{"formula": "IrNi", "sg": "Pmmn, no. 59", "xc": "MACE-MPA-0 (machine-learned potential)", "remark": "without LO-TO splitting", "maximum zone-center phonon frequency (no LO-TO splitting) [cm⁻¹]": 212}
{"formula": "stannite-type silver zinc tin sulfide", "case": "-1% biaxial strain in the (110) plane", "xc": "DFT (PBEsol)", "strain energy E_s [meV per atom]": 1.418, "mean in-plane stress σ_∥ (positive = tensile) [GPa]": -1.019}